DFT results

crystal & space group & system & theory & result \\
\hline
rhombohedral lanthanum aluminate & R-3c, No. 167 & Ru substitutional on Al & DD-RSH-CAM & zero-phonon line (ZPL) for electron capture at q = +1 3.22 eV; lattice relaxation energy for electron capture by the +1 charge state 1.00 eV; ⟨ħω⟩ (e⁻ capture, initial q = +1) 87 meV; S (Huang–Rhys, lower bound) for e⁻ capture at q = +1 11.6; classical barrier for nonradiative electron capture in the +1 charge state 1.23 eV; peak photon energy emitted if electron capture by the +1 charge state is radiative 2.22 eV \\
zinc-blende ZnS & - & Ir substitutional on Zn & r2SCAN with HSE06 band edges & zero-phonon line (ZPL) for electron capture at q = +1 2.30 eV; lattice relaxation energy for electron capture by the +1 charge state 0.30 eV; ⟨ħω⟩ (e⁻ capture, initial q = +1) 32 meV; S (Huang–Rhys, lower bound) for e⁻ capture at q = +1 9.2; classical barrier for nonradiative electron capture in the +1 charge state 3.36 eV; FWHM at 300 K of the luminescence from electron capture by a centre of charge +1 0.31 eV \\